DFT results

According to r²SCAN, neutral Ni on the Pt site (next to 1 Ni, 7 Pd and 4 Pt) in Pt$_4$Pd$_3$Ni in C2/m, #12 (32 atoms/cell) has a density of states N(E) averaged over approximately E$_F$ ± 0.4 eV of 1.175 states/eV per atom, a spin polarization near the Fermi level of -27.39 %, a total spin magnetic moment of the cell of 13.16 Bohr magnetons and a largest local magnetic moment (spin contribution) of 1.174 Bohr magnetons.
At the BEEF-vdW level, Hf$_4$Rh$_3$Zn in I4/mmm, #139 shows a density of states N(E) averaged over approximately E$_F$ ± 0.4 eV of 0.718 states/eV per atom.